DFT results

[r2SCAN+rVV10] one O₂ molecule on free-standing monolayer 1H-MoS₂ with two S vacancies, one in each face at the closest possible separation, bound by physisorption (remark: the molecule can also react with the sheet): centre-of-mass distance to the sheet's mid-plane = 3.87 Å, in-plane separation between the molecular center of mass (COM) and the center of the defect = 0.38 Å, acute angle between the molecule's axis and the sheet's normal = 59 °, net Bader charge on the molecule = -0.04 e, d_min(O_mol–Mo_sheet) = 3.86 Å, d_min(O_mol–S_sheet) = 3.50 Å
[r2SCAN+rVV10] one H2 molecule on free-standing graphene with a four-atom hole (one C and its three neighbours), at the transition state for passing through: centre-of-mass distance to the sheet's mid-plane = 0.00 Å, in-plane separation between the molecular center of mass (COM) and the center of the defect = 0.00 Å, acute angle between the molecule's axis and the sheet's normal = 0 °, net Bader charge on the molecule = 0.00 e, d_min(H_mol–C_sheet) = 2.31 Å, intramolecular H–H distance = 0.728 Å